First-principles data

Calculations on Sm2OSeF2 (space group P63/m) with DFT-r2SCAN yield a m* of holes parallel to the (001) plane of 14 m₀ and a hole effective mass along the c axis of 1.1 m₀.
With DFT-r2SCAN, we obtain for VFe6Sn (space group P4/mmm) an imaginary part of the interband dielectric function at 3 eV of 17 and an imaginary part of the interband dielectric function at 5 eV of 7.1.
With r²SCAN+rVV10, we obtain for K2LiAgCl4 (space group Imma) an energy separation between the two highest valence bands of 0.02 eV.
Calculations on LaCu2Sn2 (space group P4/nmm) with DFT-r2SCAN yield a reflectance at 450 nm of 51 %, a reflectance at 550 nm of 52 %, a reflectance at 633 nm of 53 % and a reflectance at 650 nm of 54 %.
Calculations on Tl4SF2 (space group Cmcm) with r²SCAN+rVV10 yield a volume per atom of 24 Å^3/atom.
With DFT-r2SCAN, we obtain for SrSmAlO4 (space group I4mm) (remark: 4f levels left out) an E_hull of 8 meV atom⁻¹ and a ρ of 6.44 g/cm^3.
Calculations on Y2PdZn2 (space group C2/m) with DFT-r2SCAN yield an average net Bader charge per Y atom of 1.58 e, an average net Bader charge per Pd atom of -1.44 e and an average net Bader charge per Zn atom of -0.86 e.
With DFT-r2SCAN, we obtain for Li2PtGa2 (space group R-3m) an E_form of -0.7 eV atom⁻¹.
Calculations on Bi2ZnS4 (space group C2/m) with DFT-HSE06 yield a calculated E_gap of 2.0 eV.
With DFT-r2SCAN, we obtain for HfZr6Zn2 (space group P-1) a ħω_p of 2.44 eV, an RMS Fermi velocity of 2.14 ×10⁵ m/s, a resistivity–mean free path product (ρλ) of 19.3 ×10⁻¹⁶ Ω m², a minimum plasma energy ħω_p of 2.24 eV, a largest principal value of ω_p of 2.69 eV and a ρ × λ (best axis) of 16.1 ×10⁻¹⁶ Ω m².
Calculations on Ba2MgPt2 (space group Ibam) with DFT-r2SCAN yield a ħω_p of 2.57 eV, an RMS Fermi velocity of 4.06 ×10⁵ m/s, a resistivity–mean free path product (ρλ) of 32.9 ×10⁻¹⁶ Ω m², a minimum plasma energy ħω_p of 1.55 eV, a largest principal value of ω_p of 3.16 eV and a ρ × λ (best axis) of 23.4 ×10⁻¹⁶ Ω m².
With DFT-r2SCAN, we obtain for NbCoP (space group Pnma) a magnetization M of 0.3 Bohr magnetons per atom.